{"formula": "Ta2WN3", "case": "thin film exposing the (10-10) face, about 9 Å thick (on the ordered crystal's own axes), with C for the outermost N", "xc": "DFT (PBE)", "work function [eV]": 4.63}
{"formula": "tetragonal HfTi2N2O", "sg": "I4mm", "xc": "revPBE", "DOS near EF (about ±0.2 eV) [states/eV per atom]": 0.462}
{"formula": "rutile GeO2", "sg": "P42/mnm", "case": "(110) surface, 6.3 Å film", "xc": "PBEsol+D3(BJ)", "remark": "doubtful: it includes the strain energy of another functional's geometry", "surface formation energy [J/m^2]": 1.15}
{"formula": "trigonal PdPtSbBi(11-20) surface", "sg": "P3m1", "case": "6.3 Å film", "xc": "DFT (PBEsol)", "DOS near EF (about ±0.2 eV) [states/eV per atom]": 0.492}
{"formula": "triclinic MgZnGeSiN4", "sg": "P1", "xc": "PET-MAD-S 1.6+D3(BJ) (machine-learned potential)", "ΔEf [eV atom⁻¹]": -0.93}
{"formula": "cubic SrTiO3", "sg": "Pm-3m", "xc": "DFT (PBE)", "bulk modulus [GPa]": 170, "measured": "bulk modulus 179 GPa"}
{"formula": "monoclinic TaVO5(010) surface", "sg": "P2_1/m", "case": "3.7 Å film", "xc": "hybrid DFT (HSE06)", "computed VBM–CBM gap [eV]": 3.32}
{"formula": "orthorhombic PdNiGeSi", "sg": "Pmc2_1", "xc": "DFT (r2SCAN)", "average volume per atom [Å^3/atom]": 14.0}
{"formula": "tetragonal Y2InN3", "sg": "I4/mmm", "case": "Sn replacing In (Sn_In), 1 in 5", "xc": "MACE-MPA-0 (machine-learned potential)", "substitution energy [eV]": 0.22}
{"formula": "rutile-type silica(110) surface", "case": "11.9 Å film", "xc": "DFT (PBE)", "remark": "doubtful: it includes the strain energy of another functional's geometry", "surface formation energy [J/m^2]": 1.18, "measured": "SiO2 (phase not stated): mean surface energy 0.287 J/m² (surface free energy in vacuo)"}
{"formula": "HfZrO4", "sg": "P-4m2", "case": "N substituting for O (next to 2 Hf), under -1% of biaxial strain in the (001) plane, 25% N", "xc": "SCAN", "total magnetic moment per cell [μ_B]": 1, "largest local magnetic moment (spin contribution) [μ_B]": 0.502}
{"formula": "orthorhombic TiNb2TaSi4", "sg": "Pmm2", "case": "neutral Ti antisite on the Nb site (Ti_Nb) (next to 6 Si and 4 Ti), 32-atom cell, from the pure elements", "xc": "DFT (PBE)", "remark": "doubtful: it includes the strain energy of another functional's geometry", "defect formation enthalpy ΔHf [eV]": -0.19}
{"formula": "orthorhombic NbMoN2", "sg": "Pmm2", "xc": "SevenNet-l3i5 (machine-learned potential)", "bulk modulus [GPa]": 314}
{"formula": "monoclinic InGa2Al2As5", "sg": "Cm", "xc": "PET-MAD-S 1.6+D3(BJ) (machine-learned potential)", "Hill shear modulus [GPa]": 37.20, "modulus of elasticity (Hill average) [GPa]": 93.85, "Poisson's ratio from the Hill-averaged bulk and shear moduli": 0.261, "theoretical Vickers hardness (Hv, empirical model) [GPa]": 5.617, "vL (polycrystal) [km/s]": 4.888, "vt (polycrystal) [km/s]": 2.778}
{"formula": "trigonal Ga8Se7S", "sg": "P3m1", "case": "neutral missing Se atom (v_Se) (site 4 of 7), 48-atom cell, from the pure elements", "xc": "PBE+D3", "remark": "doubtful: it includes the strain energy of another functional's geometry", "defect formation enthalpy ΔHf [eV]": 2.70}
{"formula": "triclinic Ge3Si4", "sg": "P1", "case": "neutral Si antisite on the Ge site (Si_Ge) (site 1 of 6), 28-atom cell, Si-rich", "xc": "vdW-DF-C09", "remark": "doubtful: it includes the strain energy of another functional's geometry", "defect formation enthalpy ΔHf [eV]": 0.00}
{"formula": "orthorhombic Na2LiGaAs2(110) surface", "sg": "Cmce", "case": "9.2 Å film", "xc": "PBE0@PBE", "computed VBM–CBM gap [eV]": 1.97}
{"formula": "monoclinic Cd2SbPS6", "sg": "Cm", "xc": "PBE+D3(BJ)", "directionally averaged hole effective mass (harmonic mean) [mₑ]": 0.762}
{"formula": "rhombohedral GeCrTe3", "sg": "R-3", "case": "2D form, 2 layers", "xc": "PBE+D3(BJ)", "electron affinity [eV]": 4.62}
{"formula": "monoclinic InScO3(001) surface", "sg": "C2/m", "case": "13.1 Å film", "xc": "DFT (PBEsol)", "electron affinity [eV]": 3.69}
{"formula": "orthorhombic TiNbSi2(100) surface", "sg": "Immm", "case": "5.4 Å film", "xc": "DFT (PBE)", "surface formation energy [J/m^2]": 1.93}
{"formula": "rhombohedral ScAl2GaO6", "sg": "R3", "xc": "SevenNet-0+D3(BJ) (machine-learned potential)", "ΔEf [eV atom⁻¹]": -2.94}
{"formula": "monoclinic BiSb3Se6", "sg": "Cm", "xc": "rev-vdW-DF2", "average volume per atom [Å^3/atom]": 27.6}
{"formula": "rock-salt hafnium nitride(001) surface", "sg": "Fm-3m", "case": "9.0 Å film", "xc": "PW91", "DOS near EF (about ±0.2 eV) [states/eV per atom]": 0.442}